DFT results

With PET-OMat-S (machine-learned potential), we obtain for Hf2CoNi3Si4 (Cm, monoclinic) a lowest optical-branch frequency at the BZ center (negative for an imaginary mode) of 86.76 cm-1.